Simulation summary

When Cd migration by the interstitial mechanism in ZrB2 in P6/mmm is calculated with optB86b-vdW on r2SCAN geometries (remark: not checked against measurements), the true interstitial energy above the ground-state configuration on a host lattice site is 4.59 eV.